DFT results

1. La2Y9Sc (space group P4/mmm, no. 123): DFT (r2SCAN) modulus of rigidity (G) 24.4 GPa, E-modulus 60.1 GPa, Poisson's ratio σ 0.23, ρ 4.62 g/cc, B 37.4 GPa, elastic anisotropy (universal index) 1.3
2. Ge3Cl5F (space group Cm, no. 8): hybrid DFT (HSE06) theoretical E_gap 3.84 eV
3. SrCa2Zn2In2 (space group R-3m, no. 166): DFT (r2SCAN) Sr 4d partial density of states at the Fermi level per eV per Sr atom 0.35, Ca 3d partial density of states at the Fermi level per eV per Ca atom 0.43, Zn 3d partial density of states at the Fermi level per eV per Zn atom 0.006, In 5s partial density of states at the Fermi level per eV per In atom 0.007, In 5p partial density of states at the Fermi level per eV per In atom 0.35
4. C14H17NO (space group P-1, no. 2): DFT (r2SCAN) Eg (r2SCAN, no SOC) 3.14 eV
5. Hf2Zr4In3N3 (space group C2/c): DFT (r2SCAN) Vzz at the Hf nucleus 7.69 ×10²¹ V/m², electric field gradient asymmetry η at the hafnium nucleus 0.22, Hf quadrupolar coupling constant CQ (absolute value) 626 MHz, highest Hf NQR frequency 134 MHz
6. Rb3Pu3SnTe8 (space group R-3m, no. 166): r2SCAN+rVV10 Pu 6d partial density of states at the Fermi level per eV per Pu atom 0.10, Pu 5f partial density of states at the Fermi level per eV per Pu atom 2.59, Sn 5s partial density of states at the Fermi level per eV per Sn atom 0.27, Sn 5p partial density of states at the Fermi level per eV per Sn atom 0.031, Te 5s partial density of states at the Fermi level per eV per Te atom 0.002, Te 5p partial density of states at the Fermi level per eV per Te atom 0.11
7. In3SnSe6 (space group P21/m): r2SCAN+rVV10 4p orbital population per Se atom (occupied states) 4.5, Se 4p-band center vs. EF (occupied states) -2.51 eV
8. Mg3TaPt12 (space group P4/mmm, no. 123): DFT (r2SCAN) avg. Bader charge (Mg) 1.66 e, avg. Bader charge (Ta) 1.88 e, avg. Bader charge (Pt) -0.57 e
9. SrReON2 (space group P1, no. 1): DFT (r2SCAN) density of states at the Fermi level 0.17 per eV per atom
10. SrNbO3 (space group Cmcm, no. 63): DFT (r2SCAN) CIELAB lightness L* 64, a* value -3, colour coordinate b* 36, C*ab 36
11. Sc2Cu2Zn3 (space group C2/m): DFT (r2SCAN) volume per atom 15.7 Å³ per atom
12. Y3Bi2As (space group P-3m1): r2SCAN+rVV10 Drude plasma frequency 2.37 eV, rms Fermi velocity ⟨v_F²⟩^(1/2) 6.91 ×10⁵ m/s, λ × ρ0 60.9 ×10⁻¹⁶ Ω m², minimum unscreened plasma frequency 2.23 eV, maximum Drude plasma frequency 2.44 eV, electrical resistivity times electron mean free path (ρ·λ) for transport along the best axis 58.1 ×10⁻¹⁶ Ω m²